SiO2-covered Si(110), Si atom (bonded to 4 O at 1.59 to 1.62 Å; 3.4 Å from the defect's centre; 2.4 Å into the amorphous SiO2 from the interface) at interstitial H (charge -1; 0.1 Å into the Si from the interface) in a stack; r²SCAN ΔSCF on HSE06 geometries (remark: atoms' shifts narrowly missed their lab check; one small model of the interface; the frozen core made Si's shifts 12% too large in test molecules; includes this model's interface dipole); BE(Si 2p) − mean BE(Si 2p inside defect-free Si): 2.83 eV